Simulation summary

W₂N (ditungsten nitride) in I4₁/amd, No. 141, point defect Cr_W by DFT-r2SCAN (remark: not checked against measurements; the host's order may not be its lowest; the ideal crystal is unstable in this method) → solution energy of Cr relative to bulk Cr and bulk W -0.56 eV
PtAl₂ (platinum dialuminide) in Fm3̄m, No. 225, one B atom captured by the Pt monovacancy, B coordinated by 8 Al, vacancy formation energy included, referenced to α-rhombohedral B and elemental Pt by r²SCAN+rVV10 on rescaled r²SCAN geometries (remark: not checked against measurements) → heat of solution without zero-point correction 2.64 eV
AuAl₂ (purple gold) in Fm3̄m, No. 225, point defect Sc_Al by DFT-r2SCAN (remark: not checked against measurements) → solution energy of Sc relative to bulk Sc and bulk Al -0.17 eV
NbC in Fm-3m, interstitial Be by RPBE on r²SCAN geometries (remark: not checked against measurements; the ideal crystal is unstable in this method) → heat of solution of Be from bulk beryllium 2.76 eV